With HSE06, we obtain for Ba4 Pb1 Se4 Te1 (space group I4/m) a theoretical band gap of 2.40 eV. With PBEsol+DMFT, we obtain for Al1 Co2 Sc2 (space group Immm) a theoretical band gap of 0.00 eV. With HISS, we obtain for Cd2 Se1 Te2 Zn1 (space group I-4m2) a theoretical band gap of 1.85 eV. Calculations on Al3 In3 N1 P5 (space group P3m1) with r²SCAN yield a theoretical band gap of 0.00 eV. Calculations on Ru1 Ta2 W2 (space group P-1) with PBEsol yield a theoretical band gap of 0.00 eV. Calculations on Al1 As1 S1 Si1 (space group P3m1) with r2SCAN+D3(BJ) yield a theoretical band gap of 1.35 eV. With TASK, we obtain for Rb2CuAuC4 (space group Pmmm) a theoretical band gap of 2.61 eV. With HSE06, we obtain for In1 N6 Sc2 Y3 (space group Cmmm) a theoretical band gap of 1.47 eV.